Simulation summary

| Compound | System | Theory | Remark | Result |
|---|---|---|---|---|
| AlTa$_{3}$C$_{2}$ MAX phase | r2SCAN-relaxed structure | hybrid DFT (HSE06) | this method found a gap on its coarse mesh, which may be false | areal ballistic conductance for transport normal to the (0001) plane 0.0730 ×10¹⁵ S/m²; areal ballistic conductance for transport normal to the (10-10) plane 0.0891 ×10¹⁵ S/m²; areal ballistic conductance for transport normal to the (11-20) plane 0.0899 ×10¹⁵ S/m²; areal ballistic conductance for transport normal to the (10-11) plane 0.0889 ×10¹⁵ S/m² |
| MgCp2 adsorbed on α-cristobalite SiO2(101) with 2.4 OSiMe3 and 2.4 OH per nm² | associative (non-dissociative) adsorption at 0.61 nm⁻² | HSE06-D3//r2SCAN+rVV10 | not checked against measurements; one of several forms of this termination | adsorption energy (negative if bound) -0.51 eV |
| the reaction SiClI2* → SiI2* + Cl* on Ru/Si-terminated CsCl-type RuSi(110) | - | RPBE//rev-vdW-DF2 | the saddle is mainly another motion than the bond's breaking; the top lies below the separated reactants or products | reaction barrier measured from the adsorbed reactant 1.05 eV |
| anatase (titania) | Cr at the Ti position (CrTi), lowest-energy structure taken separately for each charge | hybrid DFT (HSE06) | an unsure charge correction; the supercell may bias an open shell's anisotropy; not checked against measurements | ΔE$_{form}$ at ε$_{vol}$ = +1.5% (hydrostatic), q = -1, E$_{F}$ at VBM 3 meV; E$_{form}$(ε$_{biax}$ = +2%) − E$_{form}$(ε$_{biax}$ = 0), (001) plane, q = -1, E$_{F}$ = E$_{V}$ -161 meV; formation enthalpy change of the defect in charge state -1 with uniaxial loading along [100] to +1% strain, preferred orientation, Fermi energy at the valence-band edge -32 meV |